Calculated properties

PBEsol run on WNbS4 [P-6m2] finished: electronic density of states near the Fermi level (within about 0.2 eV) = 0.426 states/eV per atom